Computed values

When Ta3Ir3Bi2 (P21/c) is calculated with r2SCAN+rVV10, the V/N is 20 Å³ per atom.

When IrZnCa₂O₆ (P2₁/c) is calculated with r2SCAN, the V/N is 12 Å³ per atom.

We ran r2SCAN+U on NiSiO4 (Cmcm) and found that its V/N is 10 Å³ per atom.

We ran r2SCAN on VZr₂SrN₅ (Cmc2₁) and found that its V/N is 14 Å³ per atom.